r2SCAN+U and HSE06 run on LaCuFeO₆ (P1) finished: optical permittivity ε_opt = 4.67, lattice contribution to the permittivity ε_latt = 6.68, index of refraction = 2.16, Δn = 0.291, electronic zero-frequency reflectivity R(0) = 0.135, electronic polarizability volume = 16.4 Å³ per formula unit
HSE06 with spin–orbit coupling run on strontium pyroniobate (Cmcm), conduction-band electrons finished: Seebeck coefficient (1e+18 cm⁻³ doping, 600 K) = -572 μV K⁻¹, Seebeck coefficient (1e+19 cm⁻³ doping, 600 K) = -375 μV K⁻¹, Seebeck coefficient (1e+20 cm⁻³ doping, 600 K) = -189 μV K⁻¹, Seebeck coefficient (1e+21 cm⁻³ doping, 600 K) = -78 μV K⁻¹